{"compound": "formation of Ni* and cyclo[C(CHCH3)CHCHCHCH]* from Ni(cyclo[C(CHCH3)CHCHCHCH])* on the NiSi2(111) surface terminated by Si atoms", "method": "r²SCAN+rVV10//rev-vdW-DF2", "remark": "the same calculation in rev-vdW-DF2 missed its lab check; a bond is so stretched that an adsorbate may be little more than its pieces", "E_TS − E_IS, with the adsorbed reactant as initial state [eV]": 0.09}
{"compound": "bare W(110) surface", "system": "reaction Mo(cht)(CO)3 → C10H7MoO3* + H* (by C-H scission; Mo(cht)(CO)3 = tricarbonyl(cycloheptatriene)molybdenum) at a full inhibitor layer of acetic acid (bound by AcOH → C2H3O2* + ½ H2; 7.4 per nm²), lateral cell area 1.48 nm², under 10 Pa of gas", "method": "transition-state theory on rev-vdW-DF2//r²SCAN+rVV10", "remark": "not checked against measurements; from a constrained structure, not a true saddle; the final products' energy is unknown; the inhibitors move aside, over an unknown barrier; with estimated vibrations", "log10 of the net turnover frequency in s⁻¹ at 150 °C, neglecting competing reactions": -84.2, "log10 of the net turnover frequency in s⁻¹ at 250 °C, neglecting competing reactions": -69.0, "log10 of the net turnover frequency in s⁻¹ at 350 °C, neglecting competing reactions": -58.7}
{"compound": "Cl-doped Σ3 (112)[1-10] symmetric tilt grain boundary of fcc Ir", "system": "one segregated atom for every 0.72 nm² of boundary", "method": "DFT-r2SCAN", "remark": "this method missed its lab check", "min E_seg vs. substitutional solute in bulk Ir (E_seg < 0: segregation favored) [eV]": -1.72}
{"compound": "W(001)/orthorhombic Hf0.5Zr0.5O2/W(001) stack", "system": "W atom (bonded to 1 O at 2.17 Å and 8 W at 2.66 to 3.34 Å; in the electrode's outer plane that the polarization points towards) in a stack", "method": "LAK ΔSCF on r²SCAN geometries", "remark": "atoms' shifts narrowly missed their lab check; one small model of the interface", "W 4f7/2 binding energy relative to the Fermi level, calibrated to one measured line [eV]": 30.70, "W 4f BE shift vs. the electrode-interior average [eV]": -0.31}